DFT results

1. gas-phase ligand exchange between RuOF₄ and Si₂H₆ to form RuH(O)F₃ and SiH₃SiH₂F: ωB97X-D3(BJ) (remark: a species has a lower, rearranged form) length of the new ruthenium–hydrogen bond in the first reaction product 1.56 angstrom, MBO of the newly formed Ru–H bond in product 1 0.89, Hirshfeld atomic charge of ruthenium in product 1 0.88 e
2. gaseous RuH2(PF3)3⁻, doublet, anion of: dihydridotris(trifluorophosphine)ruthenium: ωB97X-D3(BJ) Ru–H distance (center to ligand) 1.653 angstrom, shortest centre–ligand Ru–P bond distance 2.134 angstrom, center-to-ligand d_max(Ru–P) 2.171 angstrom, angle H-Ru-H 81 °, smallest hydrogen–ruthenium–phosphorus angle 86 °, largest H–Ru–P bond angle 163 °